Calculated properties

Formula	Case	Theory	Remark	Energy change on moving Al from the slab center to the given site (negative if downhill) [eV per Al]
freestanding HfO2 membrane with (001) faces and 6 cation layers, derived from the polar oIII polymorph (Pca2_1)	polar axis c, 1×2 cell, with 2 × (OH⁻ added on the positive face and H⁺ added on the negative face), doped with 2 Al for Hf and 1 O vacancy per 52 Å² cell, dopants in the outermost cation layer at the polarization's negative face	one-shot HSE06 on r²SCAN+rVV10 orbitals and geometries	the same calculation in r2SCAN+rVV10 missed its lab check; the doped film is only metastable with the dopants in the middle	-0.929